Calculated properties

HSE predicts that MnNiV2O7 [C2] (-4.5% uniaxial strain along [001], other dimensions held) (remark: not the ground state; doubtful: it relaxed to a cell whose proportions differ from the given one's by over 8%) has a total magnetic moment per atom of 0.64 μB per atom.